Calculated properties

A C atom (bonded to O and Co; C-O 1.18 Å, C-Co 1.67 Å) of intact adsorbed CoCp(CO)2 on fluorinated monoclinic HfO2(-111), with 18.3 F per nm² (coverage 0.76 per nm²) was studied in PBEsol ΔSCF on r²SCAN+rVV10 geometries (remark: not checked against measurements; the surface is metastable, as it has a lower form; a bond of the surface opens; less sure, as electrons probably drifted into a level that the hole pulls down), where its core-level C 1s binding-energy shift (relative to C bonded to O and Co in gaseous CoCp(CO)2) equals 0.25 eV.